Computed values

- Pb2ZrTiO6 (space group R3m), Cr on Pb's site, on the 3a site with 9 O neighbours at a mean 2.77 Å: DD-RSH-CAM (remark: this charge state isn't settled) distance from the Cr atom to its nearest neighbour, O (charge -1) 2.00 Å, displacement of the Cr atom from the lattice site (charge -1) 1.28 Å, distance from the Cr atom to its nearest neighbour, O (charge -2) 2.08 Å, displacement of the Cr atom from the lattice site (charge -2) 0.67 Å, distance from the Cr atom to its nearest neighbour, O (charge -4) 1.99 Å, displacement of the Cr atom from the lattice site (charge -4) 1.91 Å